Calculated properties

Task: estimate the DFT (r2SCAN) result for TaInF3 [Pm-3m] (remark: doubtful: a missing or small moment may come from starting with too little spin, or none).
Answer: density of states N(E) averaged over approximately EF ± 0.4 eV 1.076 states/eV per atom